formula	system	functional	remark	result
the aqueous cleavage of the Si-O bond of Si(OSiH3)2(OH)-OH (a cluster model of SiO2) by water (helped by H3PO4)	3 further explicit waters, etchant at 1 mol/L, associative path	LC-ωPBE-D3(BJ)/SMD//B3LYP-D4	this method missed its lab check	Gibbs energy of the reactant complex relative to the separated reactants (25 °C) 9.7 kJ/mol; Gibbs energy of the first transition state relative to the separated reactants (Si-O forms, 25 °C) 71.2 kJ/mol; Gibbs energy of the intermediate relative to the separated reactants (adduct, 25 °C) 68.5 kJ/mol; Gibbs energy of the second transition state relative to the separated reactants (Si-O breaks and 2 H transfers, 25 °C) 74.8 kJ/mol; Gibbs energy of the product complex relative to the separated reactants (25 °C) 25.9 kJ/mol
Si etch reaction in which HF(aq) and H₃O⁺(aq) cleave the Si-Si bond of the model cluster Si(SiH₃)₂F-SiH₃	3 further explicit waters, etchant at 1 mol/L, its parts already together, associative path	ωB97M-V/SMD//B3LYP-D4	this method missed its lab check	Gibbs energy of the reactant complex relative to the separated reactants (25 °C) 33.4 kJ/mol; Gibbs energy of the intermediate relative to the separated reactants (adduct, 25 °C) 54.3 kJ/mol; Gibbs energy of the second transition state relative to the separated reactants (Si-Si breaks and 3 H transfers, 25 °C) 126.4 kJ/mol; Gibbs energy of the product complex relative to the separated reactants (25 °C) -80.2 kJ/mol
oxidation of the Ge-Ge bond of cluster-model germanium, Ge(GeH₃)₂(OH)-GeH₃, by peracetic acid (PAA) with added HF in water	3 further explicit waters, etchant at 1 mol/L, its parts already together, multistep oxidation	LC-ωPBE-D3(BJ)/SMD//B3LYP-D4	this method missed its lab check	Gibbs energy of the reactant complex relative to the separated reactants (25 °C) 8.5 kJ/mol; Gibbs energy of the intermediate relative to the separated reactants (adduct, 25 °C) 18.9 kJ/mol; Gibbs energy of the second transition state relative to the separated reactants (2 Ge-O bonds form, Ge-Ge breaks and O-O breaks, 25 °C) 123.0 kJ/mol; Gibbs energy of the product complex relative to the separated reactants (25 °C) -361.5 kJ/mol
the aqueous oxidation of the Si-Sb bond of SiF3-SbH2 (a cluster model of antimony-doped silicon) by HO2⁻	3 further explicit waters, etchant at 1 mol/L, multistep oxidation	r²SCAN-D4/SMD//B3LYP-D4	this method missed its lab check	Gibbs energy of the reactant complex relative to the separated reactants (25 °C) 18.7 kJ/mol; Gibbs energy of the intermediate relative to the separated reactants (adduct, 25 °C) -56.3 kJ/mol; Gibbs energy of the second transition state relative to the separated reactants (Sb-O forms, Si-Sb breaks, O-O breaks and H transfer, 25 °C) -60.7 kJ/mol; Gibbs energy of the product complex relative to the separated reactants (25 °C) -478.0 kJ/mol
Si–O bond cleavage in the low-k organosilicate cluster model Si(CH₃)₂(OH)–OSiH₃ by F⁻ with NH₄⁺ in aqueous solution	3 further explicit waters, etchant at 1 mol/L, its parts already together, associative path	ωB97M-V/SMD//B3LYP-D4	this method missed its lab check	Gibbs energy of the reactant complex relative to the separated reactants (25 °C) 20.8 kJ/mol; Gibbs energy of the first transition state relative to the separated reactants (Si-F forms, 25 °C) 63.6 kJ/mol; Gibbs energy of the intermediate relative to the separated reactants (adduct, 25 °C) 56.5 kJ/mol; Gibbs energy of the second transition state relative to the separated reactants (Si-O breaks, 25 °C) 73.3 kJ/mol; Gibbs energy of the product complex relative to the separated reactants (25 °C) 37.1 kJ/mol
the aqueous oxidation of the Si-C bond of Si(OSiH3)2(OH)-CH3 (a cluster model of a low-k organosilicate) by peracetic acid	3 further explicit waters, etchant at 1 mol/L, multistep oxidation	ωB97M-V/SMD//B3LYP-D4	this method missed its lab check	Gibbs energy of the reactant complex relative to the separated reactants (25 °C) 20.7 kJ/mol; Gibbs energy of the first transition state relative to the separated reactants (Si-O forms and 3 H transfers, 25 °C) 102.9 kJ/mol; Gibbs energy of the intermediate relative to the separated reactants (adduct, 25 °C) 69.9 kJ/mol; Gibbs energy of the product complex relative to the separated reactants (25 °C) -315.1 kJ/mol
NH₃-assisted aqueous-phase reaction Ge(OH)₃-GeH₃ + H2O (Ge–Ge cleavage, Ge cluster model)	3 further explicit waters, etchant at 1 mol/L, associative path	ωB97M-V/C-PCM//B3LYP-D4	this method missed its lab check	Gibbs energy of the reactant complex relative to the separated reactants (25 °C) 19.0 kJ/mol; Gibbs energy of the first transition state relative to the separated reactants (Ge-O forms and H transfer, 25 °C) 43.4 kJ/mol; Gibbs energy of the first intermediate relative to the separated reactants (adduct, 25 °C) 36.2 kJ/mol; Gibbs energy of the second transition state relative to the separated reactants (Ge-Ge breaks, 25 °C) 89.2 kJ/mol; Gibbs energy of the second intermediate relative to the separated reactants (with the bond broken and a new group on the center, 25 °C) 93.5 kJ/mol; Gibbs energy of the third transition state relative to the separated reactants (H transfer, 25 °C) 102.8 kJ/mol
Ge–O scission reaction between HCl and a water-solvated germanium silicate cluster (GeF₃-OSi(OH)₃)	3 further explicit waters, etchant at 1 mol/L, its parts already together, associative path	LC-ωPBE-D3(BJ)/SMD//B3LYP-D4	this method missed its lab check	Gibbs energy of the reactant complex relative to the separated reactants (25 °C) 16.2 kJ/mol; Gibbs energy of the first intermediate relative to the separated reactants (adduct, 25 °C) -32.6 kJ/mol; Gibbs energy of the second transition state relative to the separated reactants (Ge-O forms, 25 °C) -12.9 kJ/mol; Gibbs energy of the second intermediate relative to the separated reactants (adduct, 25 °C) -27.1 kJ/mol; Gibbs energy of the third intermediate relative to the separated reactants (adduct, 25 °C) -35.4 kJ/mol; Gibbs energy of the fourth intermediate relative to the separated reactants (adduct, 25 °C) -13.9 kJ/mol
the aqueous oxidation of the Si-Ge bond of Si(OH)F2-GeH3 (a cluster model of SiGe) by H2O2	3 further explicit waters, etchant at 1 mol/L, multistep oxidation	LC-ωPBE-D3(BJ)/SMD//B3LYP-D4	this method missed its lab check	Gibbs energy of the reactant complex relative to the separated reactants (25 °C) 26.7 kJ/mol; Gibbs energy of the intermediate relative to the separated reactants (adduct, 25 °C) 51.5 kJ/mol; Gibbs energy of the second transition state relative to the separated reactants (Ge-O forms, Si-Ge breaks, O-O breaks and H transfer, 25 °C) 85.4 kJ/mol; Gibbs energy of the product complex relative to the separated reactants (25 °C) -447.6 kJ/mol
rupture of the Si–O linkage of Si(OH)₃–OSi(CH₃)₃ by aqueous F⁻, as a cluster model of a silylated oxide or low-k film	3 further explicit waters, etchant at 1 mol/L, associative path	PBE0-D3(BJ)/SMD//B3LYP-D4	this method missed its lab check	Gibbs energy of the reactant complex relative to the separated reactants (25 °C) 7.4 kJ/mol; Gibbs energy of the first transition state relative to the separated reactants (Si-F forms, 25 °C) 57.8 kJ/mol; Gibbs energy of the intermediate relative to the separated reactants (adduct, 25 °C) 43.2 kJ/mol; Gibbs energy of the second transition state relative to the separated reactants (Si-O breaks, 25 °C) 76.1 kJ/mol; Gibbs energy of the product complex relative to the separated reactants (25 °C) 34.2 kJ/mol
aqueous cleavage of the Sn-O bond of Sn(OH)3-OGa(OH)2(H2O) (a cluster model of an oxide of In, Ga, Zn or Sn, such as IGZO or ITO) by HF with H3O⁺	3 further explicit waters, etchant at 1 mol/L, its parts already together, a path on which the metal first binds the new group	ωB97M-V/C-PCM//B3LYP-D4	this method missed its lab check; includes the metal's uptake of water; the metal may hold too few waters; forms with a further bridge, which can be much lower, were left out	Gibbs energy of the reactant complex relative to the separated reactants (25 °C) -117.6 kJ/mol; Gibbs energy of the first transition state relative to the separated reactants (Sn-F forms, 25 °C) -95.9 kJ/mol; Gibbs energy of the first intermediate relative to the separated reactants (with the bond whole and a new group other than water on the metal, 25 °C) -148.6 kJ/mol; Gibbs energy of the second intermediate relative to the separated reactants (with the bond whole and a new group other than water on the metal, 25 °C) -90.2 kJ/mol; Gibbs energy of the third transition state relative to the separated reactants (Sn-O breaks, 25 °C) -85.2 kJ/mol
the aqueous oxidation of the Si-Si bond of SiH2(SiH3)-SiH3 (a cluster model of silicon) by H2O2	no further explicit waters, etchant at 1 mol/L, one-step oxidation	ωB97M-V/C-PCM//B3LYP-D4	this method missed its lab check	Gibbs energy of the reactant complex relative to the separated reactants (25 °C) 30.9 kJ/mol; Gibbs energy of the transition state relative to the separated reactants (2 Si-O bonds form, Si-Si breaks and O-O breaks, 25 °C) 169.2 kJ/mol; Gibbs energy of the product complex relative to the separated reactants (25 °C) -477.6 kJ/mol
In–N bond cleavage in In(NH₂)₂(NH₃)-NHIn(NH₂)₂(NH₃) (a cluster model of InN) by HF in aqueous solution	3 further explicit waters, etchant at 1 mol/L, a path on which the metal first binds the new group	ωB97M-V/SMD//B3LYP-D4	this method missed its lab check; includes the metal's uptake of water; the metal may hold too few waters; forms with a further bridge, which can be much lower, were left out	Gibbs energy of the reactant complex relative to the separated reactants (25 °C) -236.2 kJ/mol; Gibbs energy of the first transition state relative to the separated reactants (In-F forms, 25 °C) -221.4 kJ/mol; Gibbs energy of the intermediate relative to the separated reactants (with the bond whole and a new group other than water on the metal, 25 °C) -242.7 kJ/mol; Gibbs energy of the second transition state relative to the separated reactants (In-N breaks, 25 °C) -189.7 kJ/mol; Gibbs energy of the product complex relative to the separated reactants (25 °C) -214.6 kJ/mol
Si(OH)₃-CH₂F cluster (modelling a low-k film, as deposited or after a plasma) undergoing Si-C bond cleavage by F⁻ in water	3 further explicit waters, etchant at 1 mol/L, associative path	ωB97M-V/SMD//B3LYP-D4	this method missed its lab check	Gibbs energy of the reactant complex relative to the separated reactants (25 °C) 10.2 kJ/mol; Gibbs energy of the first transition state relative to the separated reactants (Si-F forms, 25 °C) 28.9 kJ/mol; Gibbs energy of the intermediate relative to the separated reactants (adduct, 25 °C) 21.1 kJ/mol; Gibbs energy of the second transition state relative to the separated reactants (Si-C breaks and H transfer, 25 °C) 126.8 kJ/mol; Gibbs energy of the product complex relative to the separated reactants (25 °C) -78.4 kJ/mol
aqueous TiF₃-OTi(OH)₃ + F⁻ reaction (Ti–O cleavage, TiO₂ cluster model)	3 further explicit waters, etchant at 1 mol/L, a path on which the metal first binds the new group	ωB97M-V/SMD//B3LYP-D4	this method missed its lab check; includes the metal's uptake of water; the metal may hold too few waters; forms with a further bridge, which can be much lower, were left out	Gibbs energy of the reactant complex relative to the separated reactants (25 °C) -40.6 kJ/mol; Gibbs energy of the first transition state relative to the separated reactants (Ti-F forms and H transfer, 25 °C) -16.5 kJ/mol; Gibbs energy of the first intermediate relative to the separated reactants (with the bond whole and a new group other than water on the metal, 25 °C) -74.7 kJ/mol; Gibbs energy of the second intermediate relative to the separated reactants (with the bond whole and a new group other than water on the metal, 25 °C) -55.5 kJ/mol
F⁻ attack on the Si-Si bond of Si(OH)₃-Si(OH)₃ in aqueous solution (silicon cluster model)	3 further explicit waters, etchant at 1 mol/L, associative path	ωB97M-V/C-PCM//B3LYP-D4	this method missed its lab check	Gibbs energy of the reactant complex relative to the separated reactants (25 °C) -5.7 kJ/mol; Gibbs energy of the first transition state relative to the separated reactants (Si-F forms, 25 °C) 17.4 kJ/mol; Gibbs energy of the first intermediate relative to the separated reactants (adduct, 25 °C) 13.0 kJ/mol; Gibbs energy of the second transition state relative to the separated reactants (Si-Si breaks, 25 °C) 52.0 kJ/mol; Gibbs energy of the second intermediate relative to the separated reactants (with the bond broken and a new group on the center, 25 °C) 19.8 kJ/mol; Gibbs energy of the product complex relative to the separated reactants (25 °C) -134.3 kJ/mol
aqueous-phase Si–N bond cleavage by H2O in the silicon nitride model cluster Si(OH)₃-NHSiH₃	4 further explicit waters, in pure water, associative path	ωB97M-V/C-PCM//B3LYP-D4	this method missed its lab check	Gibbs energy of the reactant complex relative to the separated reactants (25 °C) 14.5 kJ/mol; Gibbs energy of the first transition state relative to the separated reactants (Si-O forms, 25 °C) 83.7 kJ/mol; Gibbs energy of the first intermediate relative to the separated reactants (adduct, 25 °C) 82.5 kJ/mol; Gibbs energy of the second intermediate relative to the separated reactants (adduct, 25 °C) 89.9 kJ/mol; Gibbs energy of the third intermediate relative to the separated reactants (adduct, 25 °C) 32.4 kJ/mol; Gibbs energy of the fourth transition state relative to the separated reactants (Si-N breaks, 25 °C) 32.1 kJ/mol
rupture of the silicon–carbon bond of the low-k organosilicate model compound Si(OH)₂F-CH₃ by H₃PO₄ in an aqueous medium	3 further explicit waters, etchant at 1 mol/L, associative path	r²SCAN-D4/SMD//B3LYP-D4	this method missed its lab check	Gibbs energy of the reactant complex relative to the separated reactants (25 °C) 6.5 kJ/mol; Gibbs energy of the first transition state relative to the separated reactants (Si-O forms, 25 °C) 42.8 kJ/mol; Gibbs energy of the intermediate relative to the separated reactants (adduct, 25 °C) 33.1 kJ/mol; Gibbs energy of the second transition state relative to the separated reactants (Si-C breaks and 2 H transfers, 25 °C) 148.3 kJ/mol; Gibbs energy of the product complex relative to the separated reactants (25 °C) -73.2 kJ/mol
the aqueous cleavage of the Si-Si bond of Si(SiH3)F2-SiH3 (a cluster model of silicon) by OH⁻	1 further explicit water, etchant at 1 mol/L, associative path	r²SCAN-D4/SMD//B3LYP-D4	this method missed its lab check; with so few waters the separated reactants lie too high, so the etchant seems too reactive	Gibbs energy of the reactant complex relative to the separated reactants (25 °C) 26.9 kJ/mol; Gibbs energy of the intermediate relative to the separated reactants (adduct, 25 °C) -82.1 kJ/mol; Gibbs energy of the second transition state relative to the separated reactants (Si-Si breaks and H transfer, 25 °C) -41.7 kJ/mol; Gibbs energy of the product complex relative to the separated reactants (25 °C) -186.6 kJ/mol
acetic-acid cleavage of the Si–N bond in Si(OH)₃–N(SiH₃)₂ (Si3N4 cluster model) in aqueous solution	3 further explicit waters, etchant at 1 mol/L, associative path	ωB97M-V/SMD//B3LYP-D4	this method missed its lab check	Gibbs energy of the reactant complex relative to the separated reactants (25 °C) 14.2 kJ/mol; Gibbs energy of the first transition state relative to the separated reactants (Si-O forms, 25 °C) 80.5 kJ/mol; Gibbs energy of the intermediate relative to the separated reactants (adduct, 25 °C) 45.8 kJ/mol; Gibbs energy of the second transition state relative to the separated reactants (Si-N breaks, 25 °C) 48.4 kJ/mol; Gibbs energy of the product complex relative to the separated reactants (25 °C) 7.8 kJ/mol
the aqueous cleavage of the Si-O bond of SiF3-OSiH3 (a cluster model of SiO2) by H3PO4	2 further explicit waters, etchant at 1 mol/L, associative path	PBE0-D3(BJ)/SMD//B3LYP-D4	this method missed its lab check	Gibbs energy of the reactant complex relative to the separated reactants (25 °C) 26.1 kJ/mol; Gibbs energy of the first intermediate relative to the separated reactants (adduct, 25 °C) 12.6 kJ/mol; Gibbs energy of the second transition state relative to the separated reactants (Si-O forms, 25 °C) 47.8 kJ/mol; Gibbs energy of the second intermediate relative to the separated reactants (adduct, 25 °C) 28.0 kJ/mol; Gibbs energy of the third intermediate relative to the separated reactants (adduct, 25 °C) 29.3 kJ/mol; Gibbs energy of the fourth transition state relative to the separated reactants (H transfer, 25 °C) 45.3 kJ/mol
aqueous cleavage of the Si-As bond of SiF3-AsH2 (a cluster model of arsenic-doped silicon) by water	3 further explicit waters, in pure water, associative path	DLPNO-CCSD(T)/CBS//B3LYP-D4 plus ωB97M-V/SMD solvation	this method missed its lab check	Gibbs energy of the reactant complex relative to the separated reactants (25 °C) 34.9 kJ/mol; Gibbs energy of the first intermediate relative to the separated reactants (adduct, 25 °C) 27.1 kJ/mol; Gibbs energy of the second intermediate relative to the separated reactants (adduct, 25 °C) 33.1 kJ/mol; Gibbs energy of the third transition state relative to the separated reactants (Si-As breaks and 2 H transfers, 25 °C) 68.1 kJ/mol; Gibbs energy of the product complex relative to the separated reactants (25 °C) -44.4 kJ/mol
the aqueous cleavage of the Ge-O bond of Ge(GeH3)3-OGeH3 (a cluster model of germanium's native oxide) by HF with H3O⁺	3 further explicit waters, etchant at 1 mol/L, its parts already together, associative path	ωB97M-V/C-PCM//B3LYP-D4	this method missed its lab check; a structure keeps a stray imaginary mode	Gibbs energy of the reactant complex relative to the separated reactants (25 °C) 27.5 kJ/mol
Si-H cleavage reaction between the NH₂O⁻ anion and SiGe in aqueous media (cluster model: SiH(GeH₃)₂-H)	3 further explicit waters, etchant at 1 mol/L, associative path	LC-ωPBE-D3(BJ)/SMD//B3LYP-D4	this method missed its lab check	Gibbs energy of the reactant complex relative to the separated reactants (25 °C) 28.0 kJ/mol; Gibbs energy of the intermediate relative to the separated reactants (adduct, 25 °C) 12.1 kJ/mol; Gibbs energy of the second transition state relative to the separated reactants (Si-H breaks and 2 H transfers, 25 °C) 78.7 kJ/mol; Gibbs energy of the product complex relative to the separated reactants (25 °C) -38.1 kJ/mol
the aqueous cleavage of the Si-N bond of Si(CH3)2(NH2)-NHSiH3 (a cluster model of SiCN) by H3PO4 with H3O⁺	3 further explicit waters, etchant at 1 mol/L, its parts already together, associative path	ωB97M-V/C-PCM//B3LYP-D4	this method missed its lab check	Gibbs energy of the reactant complex relative to the separated reactants (25 °C) -35.4 kJ/mol; Gibbs energy of the first intermediate relative to the separated reactants (adduct, 25 °C) -30.1 kJ/mol; Gibbs energy of the second transition state relative to the separated reactants (H transfer, 25 °C) -12.4 kJ/mol; Gibbs energy of the second intermediate relative to the separated reactants (adduct, 25 °C) -55.0 kJ/mol; Gibbs energy of the third transition state relative to the separated reactants (Si-N breaks, 25 °C) -49.2 kJ/mol; Gibbs energy of the product complex relative to the separated reactants (25 °C) -76.9 kJ/mol
aqueous Zr(OH)F₂-OZr(OH)₃ + F⁻ reaction (Zr–O cleavage, ZrO₂ cluster model)	3 further explicit waters, etchant at 1 mol/L, a path on which the metal first binds the new group	ωB97M-V/SMD//B3LYP-D4	this method missed its lab check; includes the metal's uptake of water; the metal may hold too few waters; forms with a further bridge, which can be much lower, were left out	Gibbs energy of the reactant complex relative to the separated reactants (25 °C) -68.2 kJ/mol; Gibbs energy of the first transition state relative to the separated reactants (Zr-F forms and H transfer, 25 °C) -50.4 kJ/mol; Gibbs energy of the first intermediate relative to the separated reactants (with the bond whole and a new group other than water on the metal, 25 °C) -120.6 kJ/mol; Gibbs energy of the second transition state relative to the separated reactants (H transfer, 25 °C) -75.8 kJ/mol; Gibbs energy of the second intermediate relative to the separated reactants (with the bond whole and a new group other than water on the metal, 25 °C) -136.8 kJ/mol; Gibbs energy of the third transition state relative to the separated reactants (Zr-O breaks, 25 °C) -73.4 kJ/mol
Sc–O bond cleavage in ScF₂(H₂O)-OSc(OH)₂(H₂O) (a cluster model of Sc₂O₃) by H₂O₂ in aqueous solution with the reagent's O–O bond left intact	3 further explicit waters, etchant at 1 mol/L, a path on which the metal first binds the new group	ωB97M-V/C-PCM//B3LYP-D4	this method missed its lab check; includes the metal's uptake of water; the metal may hold too few waters; forms with a further bridge, which can be much lower, were left out	Gibbs energy of the reactant complex relative to the separated reactants (25 °C) -103.0 kJ/mol; Gibbs energy of the first transition state relative to the separated reactants (Sc-O forms, 25 °C) -86.5 kJ/mol; Gibbs energy of the first intermediate relative to the separated reactants (with the bond whole and a new group other than water on the metal, 25 °C) -120.7 kJ/mol; Gibbs energy of the second intermediate relative to the separated reactants (with the bond whole and a new group other than water on the metal, 25 °C) -126.3 kJ/mol; Gibbs energy of the third intermediate relative to the separated reactants (with the bond whole and a new group other than water on the metal, 25 °C) -116.0 kJ/mol; Gibbs energy of the fourth transition state relative to the separated reactants (Sc-O breaks, 25 °C) -71.0 kJ/mol
Si–O scission (cluster: Si(CH₃)(OH)₂-OSiH₃, model for: low-k SiCOH, etchant: aq. F⁻)	1 further explicit water, etchant at 1 mol/L, associative path	ωB97M-V/C-PCM//B3LYP-D4	this method missed its lab check; with so few waters the separated reactants lie too high, so the etchant seems too reactive	Gibbs energy of the reactant complex relative to the separated reactants (25 °C) -17.6 kJ/mol; Gibbs energy of the first transition state relative to the separated reactants (Si-F forms, 25 °C) 14.1 kJ/mol; Gibbs energy of the intermediate relative to the separated reactants (adduct, 25 °C) 3.0 kJ/mol; Gibbs energy of the second transition state relative to the separated reactants (Si-O breaks, 25 °C) 24.6 kJ/mol; Gibbs energy of the product complex relative to the separated reactants (25 °C) -1.9 kJ/mol
acid-promoted Si-C bond cleavage of SiF₃-CH₂Cl by H₃O⁺ in aqueous solution, a cluster model for as-deposited and plasma-treated low-k dielectrics	3 further explicit waters, etchant at 1 mol/L, associative path	ωB97M-V/C-PCM//B3LYP-D4	this method missed its lab check; probably too high, as the hydronium must stay beside the bond	Gibbs energy of the reactant complex relative to the separated reactants (25 °C) 40.8 kJ/mol; Gibbs energy of the first transition state relative to the separated reactants (Si-O forms and H transfer, 25 °C) 106.5 kJ/mol; Gibbs energy of the intermediate relative to the separated reactants (adduct, 25 °C) 86.5 kJ/mol; Gibbs energy of the second transition state relative to the separated reactants (Si-O forms, Si-C breaks and H transfer, 25 °C) 194.4 kJ/mol; Gibbs energy of the product complex relative to the separated reactants (25 °C) -46.2 kJ/mol
Al–O bond cleavage in AlCl₂(H₂O)-OAl(OH)₂(H₂O) (a cluster model of Al₂O₃) by HF in aqueous solution	3 further explicit waters, etchant at 1 mol/L, a path on which the metal first binds the new group	PBE0-D3(BJ)/SMD//B3LYP-D4	this method missed its lab check; includes the metal's uptake of water; the metal may hold too few waters; forms with a further bridge, which can be much lower, were left out	Gibbs energy of the reactant complex relative to the separated reactants (25 °C) -34.1 kJ/mol; Gibbs energy of the first transition state relative to the separated reactants (Al-F forms, 25 °C) 13.7 kJ/mol; Gibbs energy of the intermediate relative to the separated reactants (with the bond whole and a new group other than water on the metal, 25 °C) -39.7 kJ/mol; Gibbs energy of the second transition state relative to the separated reactants (Al-O breaks, 25 °C) -4.3 kJ/mol; Gibbs energy of the product complex relative to the separated reactants (25 °C) -28.6 kJ/mol
the aqueous oxidation of the Si-Si bond of Si(OH)3-Si(GeH3)3 (a cluster model of SiGe) by peracetic acid	3 further explicit waters, etchant at 1 mol/L, multistep oxidation	LC-ωPBE-D3(BJ)/SMD//B3LYP-D4	this method missed its lab check	Gibbs energy of the reactant complex relative to the separated reactants (25 °C) 10.6 kJ/mol; Gibbs energy of the first transition state relative to the separated reactants (Si-O forms and H transfer, 25 °C) 72.9 kJ/mol; Gibbs energy of the first intermediate relative to the separated reactants (adduct, 25 °C) 64.4 kJ/mol; Gibbs energy of the second intermediate relative to the separated reactants (adduct, 25 °C) 48.9 kJ/mol; Gibbs energy of the third transition state relative to the separated reactants (Si-O forms, Si-Si breaks, O-O breaks and H transfer, 25 °C) 86.1 kJ/mol; Gibbs energy of the product complex relative to the separated reactants (25 °C) -499.1 kJ/mol
the aqueous cleavage of the Si-O bond of Si(OSiH3)2(OH)-OH (a cluster model of SiO2) by H3PO4 with H3O⁺	3 further explicit waters, etchant at 1 mol/L, its parts already together, associative path	PBE0-D3(BJ)/SMD//B3LYP-D4	this method missed its lab check	Gibbs energy of the reactant complex relative to the separated reactants (25 °C) 22.2 kJ/mol; Gibbs energy of the first transition state relative to the separated reactants (Si-O forms, 25 °C) 72.7 kJ/mol; Gibbs energy of the first intermediate relative to the separated reactants (adduct, 25 °C) 48.3 kJ/mol; Gibbs energy of the second intermediate relative to the separated reactants (adduct, 25 °C) 58.7 kJ/mol; Gibbs energy of the second transition state relative to the separated reactants (Si-O breaks, 25 °C) 59.9 kJ/mol; Gibbs energy of the product complex relative to the separated reactants (25 °C) 10.9 kJ/mol